Formula  Space group  Theory  Calculated VBM–CBM gap [eV]
V2MgCuO7  P2/c  HSE06  3.5
TlSbTeSe  R3m  HSE06  0.3
RbNaCd2Br6  R3  r2SCAN+rVV10  2.3
PuPaAc2N6  P21/c  r²SCAN  1.0
C8H8Ag2N6O7S  Cc  HSE06  3.2
Ag2CeCaBr8  P2/m  HSE06  1.2
C6H14Cl5MoN2O2  P-1  r2SCAN+rVV10  1.8
Au3Rb2CsSb2  R-3m  HSE06  1.5
Zn3PtNi2Zr3  P-62m  r²SCAN  0.0
C6H16CoN10O8  P-1  HSE06  4.9
PtPd2V  P21/m  r²SCAN  0.0
Ni2Rb2TeO6  C2/m  HSE06  4.1
BaZnSe2  P42/m  HSE06  2.9
GaCuPd3  Cmcm  r²SCAN  0.0
Zn2Au2Mg2Ca  R-3m  r²SCAN  0.0
C6H4N3NaO3S  P21/c  r2SCAN+rVV10  3.5